Task: estimate the DFT-r2SCAN result for Si: silicon with 1 C, 1 O and 2 Si added, structure 3d2fd2.
Answer: energy relative to the starting structure -0.42 eV

Task: estimate the PBEsol result for SiO2: α-quartz with 1 N and 3 H added, in charge state +1, structure 706ee5.
Answer: energy relative to the starting structure -5.40 eV

Q: What does PBEsol give for ZrO2: monoclinic ZrO2 with 1 C and 1 Y added, and 1 Zr removed, in charge state −1, structure b6181c?
A: The energy relative to the starting structure is -0.35 eV.

Task: estimate the PBEsol result for HfO2: polar orthorhombic HfO2 with 1 Si added, and 1 Hf and 2 O removed, in charge state +2, structure 48ef60.
Answer: energy relative to the starting structure -0.21 eV

Task: estimate the PBEsol result for AlN: AlN with 3 N, 1 Sc and 1 Si added, and 2 Al removed, in charge state +1, structure 0b0fde.
Answer: energy relative to the starting structure 2.44 eV

Q: What does PBEsol give for Al2O3: the α-Al2O3(0001) surface with 1 F, 1 O and 1 H added, structure 84c688?
A: The energy relative to the starting structure is -1.28 eV.

Task: estimate the PBEsol result for SiC: 4H-SiC with 4 C and 1 H added, structure dd624c.
Answer: energy relative to the starting structure -6.28 eV

Task: estimate the PBEsol result for GaN: GaN with 1 C, 1 Mg and 1 H added, and 1 Ga and 2 N removed, structure 27edab.
Answer: energy relative to the starting structure -0.35 eV